First-principles data

formula & method & remark & result \\
\hline
reaction Mo((CH3)3CN)2(N(CH3)2)2* + O* → Mo((CH3)3CN)2(CH3NCH2)(N(CH3)2)* + OH* on Mo(110) & harmonic transition-state theory on rev-vdW-DF2 & this method missed its lab check on barriers & log10 of the forward rate coefficient in s⁻¹ per surface site at 200 °C, for unit coverages of the reactants -1.1; log10 of the forward rate coefficient in s⁻¹ per surface site at 300 °C, for unit coverages of the reactants 1.3; log10 of the forward rate coefficient in s⁻¹ per surface site at 400 °C, for unit coverages of the reactants 3.0; log10 of the site-normalized backward rate constant in s⁻¹ at unit coverages, 300 °C 2.1 \\
CHCHC(CCH)CHC* dissociation into CHCC(CH)CHC* and CH* on Ru(10-15) & harmonic transition-state theory on optB88-vdW//rev-vdW-DF2 & the same calculation in rev-vdW-DF2 missed its lab check on barriers & log10(kf/s⁻¹) at 200 °C 0.7; log10(kf/s⁻¹) at 300 °C 2.9; log10(kf/s⁻¹) at 400 °C 4.5; log10 of the site-normalized backward rate constant in s⁻¹ at unit coverages, 300 °C 2.4 \\